Simulation summary

GdY3Sc4O12 (Pm, no. 6) / PBEsol / formation energy -3.63 eV per atom
Ta3Nb4Fe (P4/mmm, no. 123), neutral Fe vacancy (V_Fe), 32-atom simulation cell / PBEsol (remark: doubtful) / total magnetic moment per cell 1.118 Bohr magnetons
Sc3Ru2Cu(110) surface (P4/mmm, no. 123), slab thickness = 9.1 Å / HSE06 / electron work function 3.92 eV
Au2Ag5Zn4 (C2/m, no. 12), Ni atom occupying a Zn lattice site (Ni_Zn) (next to 7 Ag, 2 Au and 3 Zn), 1 out of 12 / r2SCAN / substitutional energy 0.63 eV
Zr2Si(100) surface (I4/mmm, no. 139), slab thickness = 9.7 Å / PBEsol / electron work function 3.64 eV
Ta2MnFe (P4/mmm, no. 123) / MGGAC / density of states N(E) averaged over approximately EF ± 0.2 eV 0.566 states/eV per atom / average Fermi velocity 3.864 10⁵ m/s / spin polarisation near the Fermi level 59.50 % / largest on-site spin moment 1.475 Bohr magnetons
MgSn2ZnO4 (Pm, no. 6), neutral Mg-on-Sn antisite (Mg_Sn) (site 1 of 2), 32-atom simulation cell / rVV10 / calculated largest energy gap near the Fermi level 1.892 eV / calculated E_gap (HOMO-LUMO) 1.892 eV
Rb2LiVBr6 (P-3m1, no. 164) / r2SCAN / spin polarisation near the Fermi level 99.99 % / largest on-site spin moment 1.955 Bohr magnetons
Zr2Ti3NbN6 (Pmm2, no. 25), neutral Zr vacancy (V_Zr) (site 2 of 2), 48-atom supercell, elemental reference states / r2SCAN+D3(BJ)-ATM / defect formation energy 3.32 eV
MnFe5PtCo (Amm2, no. 38) / PET-OMat-S (machine-learned potential) / volume 12.4 A^3/atom
Ga6AlBAs8 (Pm, no. 6), neutral H interstitial (H_i), 32-atom supercell, elemental reference states / HSE06 (remark: doubtful: it includes the strain energy of another functional's geometry) / defect formation energy 0.41 eV
Pd13Ni2(100) surface (P-1, no. 2), slab thickness = 9.3 Å / v2-sregTM / density of states N(E) averaged over approximately EF ± 0.2 eV 1.275 states/eV per atom / spin polarisation near the Fermi level -44.98 % / largest on-site spin moment 1.152 Bohr magnetons
LaFe2Si(11-20) surface (R3m, no. 160), slab thickness = 3.9 Å / HSE06 / density of states N(E) averaged over approximately EF ± 0.2 eV 0.223 states/eV per atom / spin polarisation near the Fermi level -73.90 % / largest on-site spin moment 2.897 Bohr magnetons
LaRhSn2 (Cmcm), (001) surface, 4.6 Å film / rev-vdW-DF2 (remark: doubtful: it includes the strain energy of another functional's geometry) / E_surf 0.91 J m-2
Sc2CuGe2 (C2/m, no. 12) / MACE-MPA-0 (machine-learned potential) / formation energy -0.69 eV per atom
Al7As5Sb2 (I-4m2), neutral Sb vacancy, 28-atom cell / rev-vdW-DF2 / calculated E_gap (HOMO-LUMO) 0.000 eV